{"formula": "WCr", "sg": "Pm-3m, No. 221", "xc": "PBEsol", "calculated energy gap [eV]": 0.00}
{"formula": "Bi4SSe5", "sg": "Cm", "xc": "HSE06+D3", "calculated energy gap [eV]": 1.04}
{"formula": "Ag2LiPO4", "sg": "I-4", "xc": "HSE06", "calculated energy gap [eV]": 2.80}
{"formula": "MoPt₃Cu₂", "sg": "P4/mmm, No. 123", "case": "(110) surface, d_slab = 11.7 Å", "xc": "HISS", "calculated energy gap [eV]": 0.00}
{"formula": "Cd₃HgZnS₅", "sg": "R3m, No. 160", "case": "(11-20) surface, d_slab = 6.1 Å", "xc": "PBEsol+D3", "calculated energy gap [eV]": 1.84}
{"formula": "Ca3Ir4Sn4", "sg": "I-43m", "xc": "HSE06", "calculated energy gap [eV]": 0.00}
{"formula": "YPt₅Al₂", "sg": "I4/mmm, No. 139", "case": "(100) surface, d_slab = 10.2 Å", "xc": "r2SCAN", "calculated energy gap [eV]": 0.00}
{"formula": "Sn₃S₄Se₂", "sg": "R3, No. 146", "case": "atomically thin sheet, thickness of 3 layers", "xc": "MS-PBEl", "calculated energy gap [eV]": 1.21}
{"formula": "Mg6Rh2Pd", "sg": "P-3m1", "case": "(0001) surface, 16.9 Å film", "xc": "HSE06", "calculated energy gap [eV]": 0.00}
{"formula": "WMo₂O₆", "sg": "P4₂/mnm, No. 136", "case": "(100) surface, d_slab = 9.8 Å", "xc": "PBEsol+DMFT", "calculated energy gap [eV]": 0.00}
{"formula": "RhAu₄", "sg": "I4/m, No. 87", "case": "(101) surface, d_slab = 10.2 Å", "xc": "HSE06", "calculated energy gap [eV]": 0.00}
{"formula": "Cu₂GeO₃", "sg": "Cc, No. 9", "case": "(010) surface, d_slab = 10.6 Å", "xc": "vdW-DF2", "calculated energy gap [eV]": 0.55}